## Rh$_2$Sn$_6$Ge in Pcca
DFT (r2SCAN) results
ρ: 8.27 g/cm³
decomposition energy ΔE$_d$ (compound minus competing phases): 72 meV atom⁻¹
cohesion energy: 4.01 eV/atom
DOS at the Fermi level: 0.33 per eV per atom

## LiBaNbTe$_4$ in I$\bar{4}$
r2SCAN+rVV10 results
ρ: 4.82 g/cm³
decomposition energy ΔE$_d$ (compound minus competing phases): 162 meV atom⁻¹
cohesion energy: 3.89 eV/atom

## AcBiOTeS in P4/nmm
vdW-DF3-opt2 results
ρ: 7.54 g/cm³
decomposition energy ΔE$_d$ (compound minus competing phases): 22 meV atom⁻¹

## CaSn(CO$_3$)$_2$ in P2$_1$/c
DFT (r2SCAN) results
ρ: 3.66 g/cm³
cohesion energy: 5.66 eV/atom

## Rb$_2$ScSbSe$_4$ in R$\bar{3}$m
vdW-DF3-opt2 results
ρ: 4.73 g/cm³
decomposition energy ΔE$_d$ (compound minus competing phases): 11 meV atom⁻¹

## V$_2$NiH$_6$ in I4/mmm
DFT (r2SCAN) results
ρ: 4.90 g/cm³
decomposition energy ΔE$_d$ (compound minus competing phases): 34 meV atom⁻¹
cohesion energy: 3.27 eV/atom
DOS at the Fermi level: 0.20 per eV per atom

## Lu2In3P5 in Pm
r2SCAN+rVV10 results
ρ: 6.00 g/cm³
decomposition energy ΔE$_d$ (compound minus competing phases): 50 meV atom⁻¹
cohesion energy: 4.37 eV/atom
DOS at the Fermi level: 0.03 per eV per atom

## Ba$_2$MoN$_2$ in R$\bar{3}$
DFT (r2SCAN) results
ρ: 4.37 g/cm³
cohesion energy: 4.59 eV/atom
DOS at the Fermi level: 0.53 per eV per atom

## TlAsO$_3$ in P2$_1$
DFT (r2SCAN) results
ρ: 5.83 g/cm³
decomposition energy ΔE$_d$ (compound minus competing phases): 49 meV atom⁻¹
cohesion energy: 3.90 eV/atom

## Ga$_2$RuO$_5$ in Pc
DFT (r2SCAN) results
ρ: 6.68 g/cm³
decomposition energy ΔE$_d$ (compound minus competing phases): 39 meV atom⁻¹
cohesion energy: 4.99 eV/atom

## Re$_2$RuZn$_2$P$_3$ in Pnma
r2SCAN+rVV10 results
ρ: 10.63 g/cm³
decomposition energy ΔE$_d$ (compound minus competing phases): 77 meV atom⁻¹
cohesion energy: 4.91 eV/atom
DOS at the Fermi level: 0.43 per eV per atom

## Nb$_2$VN$_3$ in P$\bar{3}$m1
DFT-PBEsol results
ρ: 7.81 g/cm³
decomposition energy ΔE$_d$ (compound minus competing phases): 75 meV atom⁻¹
DOS at the Fermi level: 0.35 per eV per atom

## BeNiHfS$_4$ in Pnma, nonmagnetic calculation
r2SCAN+rVV10 results
ρ: 5.05 g/cm³
cohesion energy: 5.06 eV/atom

## TiRuTeO7 in P21/c
DFT (r2SCAN) results
ρ: 5.91 g/cm³
decomposition energy ΔE$_d$ (compound minus competing phases): 2 meV atom⁻¹
cohesion energy: 5.04 eV/atom

## rock-salt CdS in Fm-3m
DFT (r2SCAN) results
ρ: 5.92 g/cm³
decomposition energy ΔE$_d$ (compound minus competing phases): 80 meV atom⁻¹
cohesion energy: 2.74 eV/atom
expt.: CdS (P63mc): density 4.82 g/cm³ (300 K), cohesive energy 2.79 eV per atom (heats of formation)

## Pd (palladium) in Cmcm, nonmagnetic calculation
DFT (r2SCAN) results
ρ: 11.74 g/cm³
cohesion energy: 4.06 eV/atom
DOS at the Fermi level: 2.209 per eV per atom
expt.: Pd (Fm-3m): cohesive energy 93 kcal/mol (heat of atomization); Pd (fcc, Fm-3m): density 11.99 g/cm³ (293.15 K)